First-principles data

* V [Im-3m], Cl at a vacancy trap site: r2SCAN+rVV10 on rescaled r2SCAN geometries (remark: not checked against measurements; run without spin, though r2SCAN would give the crystal moments) log10 of the vacancy-to-host-atom ratio at which half of the chlorine is trapped at 100 °C -35.2, log10 of the vacancy-to-host-atom ratio at which half of the chlorine is trapped at 400 °C -20.2, log10 of the vacancy-to-host-atom ratio at which half of the chlorine is trapped at 800 °C -13.2